First-principles data

According to r2SCAN + T-matrix and Boltzmann transport, a C substitutional in diamond cubic Si [No. 227] (neutral charge state) (remark: this method missed its lab check) has a n_defect for a 10% reduction in κ_L at 300 K of 2.1e+19 cm^-3 and a n_defect for a 50% reduction in κ_L at 300 K of 5e+20 cm^-3.
At the HSE06 (partly with r2SCAN force constants) + T-matrix and Boltzmann transport level, Si on In's site in bixbyite In2O3 [Ia-3] (S6-symmetric In site, charge +1, no free-carrier scattering) (remark: the same calculation in r2SCAN missed its lab check on dopants that give free carriers; the defect's scattering is probably a little low) shows a n_defect for a 10% reduction in κ_L at 300 K of 1.5e+20 cm^-3.
At the HSE06 (partly with r2SCAN force constants) + T-matrix and Boltzmann transport level, Li substituting for In in ZnInGaO4 [No. 160] (ordered structure, charge state -2, phonon-carrier scattering neglected, directionally averaged) (remark: the same calculation in r2SCAN missed its lab check on dopants that give free carriers; the defect's scattering is probably a little low; the real, disordered material conducts heat much less well; rough, as an atom is too loosely held to be harmonic) shows a n_defect for a 10% reduction in κ_L at 300 K of 3.1e+19 cm^-3 and a n_defect for a 50% reduction in κ_L at 300 K of 5e+20 cm^-3.
At the PBEsol (partly with r2SCAN force constants) + T-matrix and Boltzmann transport level, Bi substituting for Ge in zinc-blende Ge0.5Si0.5 (ordered model, q = +1, without phonon-carrier scattering) (remark: the same calculation in r2SCAN missed its lab check on dopants that give free carriers; the real, disordered material conducts heat much less well) shows a n_defect for a 10% reduction in κ_L at 300 K of 9.8e+17 cm^-3 and a n_defect for a 50% reduction in κ_L at 300 K of 4.2e+19 cm^-3.
At the r2SCAN + T-matrix and Boltzmann transport level, the P vacancy in cubic AlP (defect charge +3, carrier-phonon scattering not included) (remark: this method missed its lab check on dopants that give free carriers; the defect's scattering is probably a little low; a lower structure may have been missed; this charge state may not be the stable one) shows a n_defect for a 10% reduction in κ_L at 300 K of 3.4e+18 cm^-3 and a n_defect for a 50% reduction in κ_L at 300 K of 4.2e+19 cm^-3.
According to HSE06 (partly with r2SCAN force constants) + T-matrix and Boltzmann transport, Er on In's site in zinc-blende InAs [F-43m] (neutral) (remark: the same calculation in r2SCAN missed its lab check) has a n_defect for a 10% reduction in κ_L at 300 K of 6e+18 cm^-3 and a n_defect for a 50% reduction in κ_L at 300 K of 1.4e+20 cm^-3.
According to r2SCAN + T-matrix and Boltzmann transport, Zn on Sn's site in rutile SnO2 [P42/mnm] (charge -2, no free-carrier scattering, averaged over directions) (remark: this method missed its lab check on dopants that give free carriers; the defect's scattering is probably a little low; the change in the bonds probably reaches beyond the atoms calculated) has a n_defect for a 10% reduction in κ_L at 300 K of 5.2e+19 cm^-3 and a n_defect for a 50% reduction in κ_L at 300 K of 7.2e+20 cm^-3.
At the HSE06 (partly with r2SCAN force constants) + T-matrix and Boltzmann transport level, Mg substituting for B in BN [No. 216] (defect charge +1, spin moment 2 μ_B, phonon-electron scattering not included) (remark: the same calculation in r2SCAN missed its lab check on dopants that give free carriers; the defect's scattering is probably a little low; leaves out scattering by the defect's spin or reorientation; rough, as its spin state depends on the k-points) shows a n_defect for a 10% reduction in κ_L at 300 K of 3.2e+18 cm^-3 and a n_defect for a 50% reduction in κ_L at 300 K of 6.1e+19 cm^-3.